Calculated properties

polar orthorhombic (Pca21) ZrO2 with Ca on 6.25% of the cation sites and compensating vacancies on 3.12% of the O sites, (001) film at 0% biaxial strain, one quasi-random Zr30Ca2O62 cell, lowest unconstrained path found for polarization reversal in 32 formula units
functional: r²SCAN
remark: not checked against measurements; the polar phase is strongly distorted
switching barrier: 57.3 meV per formula unit

polar o-HfO2 with 12.5% of the cations replaced by La and 3.12% of the O sites left vacant as compensation, uniform cation-plane-crossing switching path through Pbcm (oxygen crosses), (111) film, ε_biax = 0%, one quasirandom Hf28La4O62 cell
functional: r²SCAN
remark: not checked against measurements; includes an atom's hop to another site
switching barrier: 191.4 meV per formula unit
energy of the reversed state relative to the start, with the dopants left in place: 52.8 meV per formula unit
spontaneous polarization (half the charge switched along c): 74.6 μC/cm²

wurtzite GaN with Mg on 16.7% of the cation sites and Zr on 16.7% of the cation sites, (0001) film at +2% biaxial strain, one quasi-random Ga32Mg8Zr8N48 cell, uniform polarization reversal through the layered hexagonal structure
functional: r²SCAN
remark: not checked against measurements
switching barrier: 246.2 meV per formula unit
energy of the reversed state relative to the start, with the dopants left in place: -0.5 meV per formula unit
spontaneous polarization (half the charge switched along c): 108.9 μC/cm²

polar orthorhombic (Pca21) Hf0.5Zr0.5O2 with Y on 12.5% of the cation sites and W on 6.25% of the cation sites, zero stress, single Hf13Zr13Y4W2O64 SQS, homogeneous polarization switching via Pbcm, O ions crossing the cation planes
functional: r²SCAN+rVV10
remark: not checked against measurements
switching barrier: 165.7 meV per formula unit
energy of the reversed state relative to the start, with the dopants left in place: 3.3 meV per formula unit
spontaneous polarization (half the charge switched along c): 70.6 μC/cm²

polar o-HfO2 with 12.5% of the cations replaced by Y and 3.12% of the O sites left vacant as compensation, (111) film under -2% biaxial strain, one quasirandom Hf28Y4O62 supercell, lowest of the unconstrained polarization-reversal paths found, 32 f.u. reversed
functional: LDA
remark: not checked against measurements
switching barrier: 54.7 meV per formula unit

polar orthorhombic (Pca21) HfO2 with Ce on 6.25% of the cation sites, (001) film at +1% biaxial strain, one quasi-random Hf30Ce2O64 cell, uniform polarization reversal with oxygen crossing the cation planes, through Pbcm
functional: r²SCAN
remark: not checked against measurements
switching barrier: 184.3 meV per formula unit
energy of the reversed state relative to the start, with the dopants left in place: -0.1 meV per formula unit
spontaneous polarization (half the charge switched along c): 72.1 μC/cm²

polar orthorhombic ZrO2 (space group Pca2₁), (011) film, in-plane biaxial strain +2%, best (lowest) unconstrained path found for reversing P in 32 f.u.
functional: LDA
remark: not checked against measurements
switching barrier: 21.6 meV per formula unit

polar o-Hf0.5Zr0.5O2 with 3.12% of the cations replaced by Zn and 1.56% of the O sites left vacant as compensation, uniform cation-plane-crossing switching path through Pbcm (oxygen crosses), (001) film, ε_biax = 0%, one quasirandom Zr16Hf15ZnO63 cell
functional: HSE06 on r²SCAN+rVV10 geometries
remark: not checked against measurements
switching barrier: 172.0 meV per formula unit